Calculated properties

DD-RSH-CAM gives a neutral rubidium-site vacancy (V_Rb) in RbHg2InTe4 (I222, No. 23) (simulation box of 32 atoms) (remark: doubtful) a net spin moment of the cell of 1 μB.

PET-OMat-S (machine-learned potential) gives a neutral Ta vacancy (site 1 of 2) in Ta3Sn (P4/mmm) (32-atom cell, Sn-rich) a formation energy of 2.26 eV.

HSEsol predicts that a (11-20) slab of HgGa4Sb4Te (R3m, No. 160) (8.7 Å thick film) has a theoretical band gap of 1.14 eV.

HSE06 gives a (10-10) slab of YbNiAl (P-62m, No. 189) (17.1 Å thick film) a theoretical band gap of 0.00 eV.

rVV10 predicts that a neutral N vacancy (site 2 of 2) in MoNCl3 (P-1) (40-atom cell) (remark: doubtful: the result may have an error that comes from the set-up or the analysis) has a largest spin moment on one atom of 0.672 μB.

r2SCAN predicts that aluminum substituting for germanium (Al_Ge) in Fe13Ge3 (Pm-3m, No. 221) (site fraction 1/6) has a substitution energy of -0.62 eV.

SevenNet-0 (machine-learned potential) gives titanium substituting for zirconium (Ti_Zr) (next to 8 In, 1 Mg and 3 Zr) in MgZr5In6 (P-1, No. 2) (site fraction 1/10) a substitution energy of 0.44 eV.

HSE06 gives the (11-20) surface of CsO3Br (R3m) (9.7 Å film) an ionization energy of 7.41 eV.

SevenNet-l3i5 (machine-learned potential) predicts that a (10-10) slab of CaCd2 (P6_3/mmc, No. 194) (5.1 Å thick film) has a surface energy of 0.37 J/m2.

r2SCAN gives Co3RhAs4P4 (P1, No. 1) a volume of 14.7 Å³/atom.

r2SCAN predicts that a neutral calcium-site vacancy (V_Ca) in CaMgRh2Ge2 (C2/m, No. 12) (simulation box of 24 atoms) has a mean outward shift of the defect site's first shell of neighbours of -0.018 Å and a largest shift of a host atom of 0.085 Å.

r2SCAN gives a (100) slab of ordered Sn0.5Ge3.5C (I-4m2, No. 119) (5.6 Å thick film) (remark: doubtful: the cells may differ in a second way, such as a distortion that only some of them made, so their differences needn't come from the stated change) a density of states within about 0.2 eV of the Fermi level of 0.346 states/eV per atom.

HSE06 predicts that copper substituting for nickel (Cu_Ni) (site 2 of 7) in PtNi7Ge5Si3 (Pm, No. 6) (site fraction 1/14) (remark: doubtful: it includes the strain energy of another functional's geometry) has a substitution energy of 1.24 eV.

vdW-DF2 gives tellurium substituting for polonium (Te_Po) in Rb2PoBr6 (Fm-3m, No. 225) (site fraction 1/4) (remark: doubtful: it includes the strain energy of another functional's geometry) a substitution energy of 0.58 eV.

r2SCAN predicts that magnesium substituting for nickel (Mg_Ni) in PdNiGe (P4/nmm, No. 129) (site fraction 1/8) has a lattice constant a of 3.651 Å, a lattice constant c of 6.240 Å, a mean distance from the doped site to its 8 nearest neighbours of 2.574 Å and a change in volume per atom of 2.701 %.

HSE06 gives niobium substituting for vanadium (Nb_V) in ScV2B6 (P6/mmm, No. 191) (site fraction 1/12) a substitution energy of -0.20 eV.